Crystal	Symmetry	Method	Rigidity modulus [GPa]	Young's modulus [GPa]
orthorhombic thallium(I) orthovanadate	No. 44	r2SCAN+rVV10	14	36
orthorhombic LaCu$_{5}$Sn	No. 62	r2SCAN	47	123
orthorhombic Hf$_{3}$CN$_{2}$	No. 71	PBEsol	189	460
ilmenite-type cadmium metastannate	-	r2SCAN	49	134
perovskite LuGaO3	Pnma	r2SCAN	96	250
triclinic Y$_{16}$PdAl$_{15}$O$_{48}$	No. 2	PBEsol	108	275
Hg8Cd15ReSe16S8	P1	r2SCAN	14	38
hexagonal Sc$_{2}$MnOs$_{3}$	No. 194	r2SCAN	61	165
Ba3MgTaNbO9	P3m1	r2SCAN	89	221
Fe2Co13	C2/m	r2SCAN	107	273
triclinic Y$_{6}$Bi$_{17}$FeO$_{36}$	No. 1	r2SCAN	27	71
rhombohedral NiGe(BO$_{3}$)$_{2}$	No. 148	r2SCAN+U+rVV10	115	289
monoclinic Ca$_{2}$Pt$_{2}$Ga	No. 15	LDA	38	101
hexagonal LiMg$_{5}$Ga$_{3}$	No. 193	r2SCAN	17	46
monoclinic Na$_{6}$Hf$_{2}$O$_{7}$	No. 15	r2SCAN+rVV10	62	152
triclinic Co$_{3}$Ge$_{2}$Si	No. 1	r2SCAN	99	254
trigonal Hf$_{6}$ON$_{2}$	No. 162	r2SCAN+rVV10	113	284
monoclinic Cu$_{3}$O$_{2}$(BO$_{3}$)	No. 14	r2SCAN	43	106
LaAlH6	R-3m	r2SCAN	47	116
monoclinic Hf$_{15}$OsGe$_{16}$	No. 8	PBEsol	59	156
rhombohedral TlBiO$_{3}$	No. 161	r2SCAN	15	43
tetragonal Hg$_{8}$Cd$_{23}$ReTe$_{32}$	No. 111	r2SCAN+rVV10	13	36
tetragonal strontium oxyorthosilicate	No. 140	r2SCAN+rVV10	60	150
orthorhombic Au$_{12}$ZnIn$_{3}$	No. 25	r2SCAN	15	43